DFT results

[r2SCAN meta-GGA] amorphous gallium zinc oxide with an atomic Ga:Zn ratio of 1:5, hydroxyl's H at interstitial H (charge -1; with two electrons trapped on metals) (remark: such values missed their lab check, which had only other elements; a learned potential made the glass; some sites may ionize in a larger cell; most sites include a lasting rearrangement of the glass; most sites are probably less stable than at charge +1): size of the quadrupole coupling C_Q of ²H (mean over 8 sites) = 0.237 MHz, size of the quadrupole coupling C_Q of ²H (lowest of 8 sites) = 0.158 MHz, size of the quadrupole coupling C_Q of ²H (highest of 8 sites) = 0.287 MHz, scatter (1σ) of the size of the quadrupole coupling C_Q of ²H (over 8 sites) = 0.041 MHz
[transition-state theory on r²SCAN+rVV10] non-crystalline Al2O3 with 7.2 surface OH groups per square nanometer, reaction MoF6 → MoF5* + F* at a full inhibitor layer of acetic acid (bound by AcOH + OH* → C2H3O2* + H2O; 5.4 per nm²), less one molecule per cell,, 1.11 nm² supercell, gas pressure 10 Pa (remark: not checked against measurements; one patch of a glass that a learned potential made; the reference layer relaxed to a lower form; the slab has a lower form; with estimated vibrations): log10 of the prefactor of the reaction from the adsorbed state in s⁻¹ (400 °C) = 10.3, log10 of the rate constant of the reaction from the adsorbed state in s⁻¹ (400 °C) = -0.7
[rev-vdW-DF2] the reaction AlH3Cl* + TiCl3* → TiHCl3* + AlH2Cl* on Al-terminated γ-TiAl(110): Al-H distance in the transition state (breaking bond) = 2.17 Å, H-Ti distance in the transition state (forming bond) = 2.69 Å, magnitude of the transition state's imaginary frequency (rigid slab) = 505 cm-1, net Bader charge on the adsorbate in the transition state = -2.93 e, zero-point correction to the forward barrier = -0.03 eV
[r²SCAN on HSE06 geometries] beta-Si3N4 (P63/m), Pt on Si's site, charge -3, spin 1/2, about C1 symmetry, nucleus: N with 2 Si at 1.64 to 1.67 Å and 1 Pt at 2.00 Å, 2.0 Å from the atom with the most spin (remark: in a test radical the isotropic part was over 25% off the all-electron value): isotropic ¹⁴N hyperfine coupling a = 3.59 MHz, axial ¹⁴N hyperfine coupling b (A∥ = a + 2b) = 1.79 MHz
[HSE06-D3(BJ)//r²SCAN+rVV10] H-covered GaN(000-1), neutral C atom on N's site, H on three top atoms in four, 1.05 nm² cell (remark: r2SCAN+rVV10 missed its lab check; the polar slab has an unscreened field): segregation energy from the fifth atomic layer to the top atomic layer (a covered site) (negative if favourable) = -0.65 eV, segregation energy from the fifth atomic layer to the top atomic layer (a threefold site) (negative if favourable) = -1.01 eV, segregation energy from the fifth atomic layer to the third atomic layer (negative if favourable) = -0.37 eV
[HSE06 on r²SCAN geometries] In-Ga-Zn oxide (amorphous, 3:1:2 metal atomic ratio), In atom (bonded to 5 O; to 6 O without the defect; 2.27 Å from the defect) at an O vacancy (charge +2; the missing O was bonded to 2 In and 2 Zn; nearest metals Zn at 1.9 Å, In at 2.2 Å, In at 2.3 Å, Zn at 2.5 Å and In at 3.6 Å) (remark: such values missed their lab check, which had only other elements; a learned potential made the glass): quadrupole coupling C_Q of ¹¹⁵In = 174 MHz
[HSE06 hybrid DFT] YMgGa (P-62m), r2SCAN-optimized geometry: product ρλ of resistivity and mean free path (constant mean free path, along a) = 178 ×10⁻¹⁶ Ω m², product ρλ of resistivity and mean free path (constant mean free path, along c) = 58.9 ×10⁻¹⁶ Ω m², product ρλ of resistivity and mean free path (constant mean free path, from the conductivity's mean over directions) = 106 ×10⁻¹⁶ Ω m²
[DFT (PBEsol)] Ge-alloyed polar Pca2₁ ZrO2 with Ge on 6.25% of cation sites, (111) film with εxx = εyy = 0% in the film plane, one Zr30Ge2O64 SQS supercell, homogeneous reversal, former spacer layers carrying the polarization afterwards and former polar layers acting as spacers (remark: the same calculation in r2SCAN+rVV10 missed its lab check; real films switch at far lower fields): intrinsic coercive field from the path's steepest slope (forward) = 6.4 MV/cm, intrinsic coercive field from the path's steepest slope (backward) = 6.4 MV/cm